DD-PBE0 predicts that self-trapped holes (a peroxide at charge +2) in amorphous InGaZnO4 of low density (4.75 g/cm³) (on atoms within a few Å of an O site at the top of the valence band, originally bonded to Zn at 1.87 Å, In at 2.08 Å, In at 2.10 Å) (remark: a learned potential made the glass; not checked against measurements, and a related check on crystals missed; one site in one model) has a transition level below conduction band (+2/0) of 2.50 eV and a transition level above valence band (+2/0) of 1.73 eV.